Q: What does r2SCAN give for a (01-12)-oriented surface of trigonal HfBeN2 in No. 156?
A: The surface energy is 1.4 J/m2.